amorphous SiO₂ (densified), reaction Si-O + HF → Si-F + H-O of one molecule with one Si-O bond, a single typical 1.63 Å bond between the attacked Si (bound to 4 O) and the leaving O (bound to 2 Si, bond angle 131°) by r2SCAN on r2SCAN+rVV10 geometries (remark: not checked against measurements; the glass is a bond-switching model) → energy of the molecule beside the bond before it reacts (relative to the free gas and the empty glass) -0.24 eV
Nb(CH₂)(CH₃)₂Cl₂ adsorbed on the (101̄2) facet of NbSi₂ with Si as the terminating layer by r2SCAN+rVV10//rev-vdW-DF2 (remark: the same calculation in rev-vdW-DF2 missed its lab check; a bond is so stretched that an adsorbate may be little more than its pieces; some starts fell apart, so it may be short-lived) → formation energy (against Nb(s), CH4(g), HCl(g) and H2(g)) -0.94 eV
amorphous In-Ga-Zn-O (In:Ga:Zn = 2:1:1), O atom (neighbours Ga at 1.86 Å (which has 4 O), Ga at 1.87 Å (4 O), In at 2.12 Å (6 O)), non-defective cell, melt-quench realization 2 by DFT (r2SCAN) (remark: not checked against measurements; a learned potential made the glass) → initial-state O 1s binding-energy shift (relative to its element's mean in the defect-free film) 0.19 eV
amorphous In-Zn-O with In:Zn = 1:1, In atom (bonded to 5 O at 1.99 to 2.23 Å), non-defective cell, melt-quench realization 3 by LAK on r2SCAN geometries (remark: such values missed their lab check, which had only other elements; a learned potential made the glass) → quadrupole coupling C_Q of ¹¹⁵In -143 MHz
CH adsorbed on Ru(0001) already carrying 3.9 O adatoms per square nanometre, simulation cell of 1.02 nm² in the surface plane by r2SCAN+rVV10//rev-vdW-DF2 (remark: the same calculation in rev-vdW-DF2 missed its lab check on clean surfaces) → formation energy (against CH4(g) and H2(g)) 1.03 eV, change in adsorption energy from the clean surface (positive if weaker) 0.59 eV
L12 Al₃Sc (Pm3̄m, No. 221), Fe_{Al} by DFT (r2SCAN) (remark: not checked against measurements) → relaxation volume -2.7 Å³, local moment on the solute 2.5 μB, change in the total moment from the defect 2.3 μB, slope of the formation energy with tensile biaxial strain in the (001) plane (minimum over orientations) 19 meV/%, slope of the formation energy with tensile biaxial strain in the (001) plane (maximum over orientations) 38 meV/%, slope of the formation energy with tensile strain under uniaxial stress along [100] (minimum over orientations) 0 meV/%
baddeleyite-type HfO₂, In_{Hf}–V_{O} pair, charge -2, spin 1/2, on the O site with 3 Hf at a mean 2.08 Å, about C1 symmetry, nucleus: Hf with 7 O at 2.05 to 2.23 Å, 3.42 Å from the atom with the most spin by DD-PBE0 on HSE06 geometries (remark: hardly checked against measurements for such a metal; the orbital term is left out, and may be large; the isotropic part lacks core polarization) → isotropic ¹⁷⁷Hf hyperfine coupling a 22.2 MHz, axial ¹⁷⁷Hf hyperfine coupling b (A∥ = a + 2b) -0.67 MHz
fcc Ca (Fm3̄m, No. 225) by DFT (PBEsol) (remark: not checked against measurements) → ballistic conductance per area (across the (001) plane) 0.640 ×10¹⁵ S/m², ballistic conductance per area (across the (110) plane) 0.577 ×10¹⁵ S/m², ballistic conductance per area (across the (111) plane) 0.579 ×10¹⁵ S/m², ballistic conductance per area (mean over all planes) 0.597 ×10¹⁵ S/m²
one K adatom on free-standing monolayer 1T-PtSe₂ with one Pt vacancy, adsorption from the upper side, relaxed by r2SCAN+rVV10 → Bader charge of K 0.87 e, Hirshfeld moment of K 0.01 μB, net spin moment 1 μB, shortest K-Se distance 3.15 Å
4H-SiC (P63mc), interstitial W, net spin 0 μB at charge +2 and 1 μB at charge +1 by HISS (remark: such values missed their lab check) → vertical emission energy if radiative (electron capture at charge +2) 1.70 eV, vertical photoionization energy (electron release from charge +1) 2.62 eV, vertical emission energy if radiative (hole capture at charge +1) 1.06 eV, vertical photoionization energy (hole release from charge +2) 1.98 eV
gas-phase dissociative electron attachment e⁻ + GeH3(OSiMe3) → GeH2(OSiMe3)⁻ + H by B2GP-PLYP-D3(BJ)//ωB97X-D3(BJ) (remark: not checked against measurements) → thermochemical threshold energy at 0 K 1.58 eV
Mg-Hf co-doped wurtzite Al₀.₆₇Sc₀.₃₃N with 2.08% Mg and 2.08% Hf on the cation sites, cell and ions relaxed to zero stress, single Al₃₀Sc₁₆HfMgN₄₈ SQS cell by DFT (LDA) (remark: the same calculation in r2SCAN+rVV10 missed its lab check) → electromechanical coupling kt² 28.8 %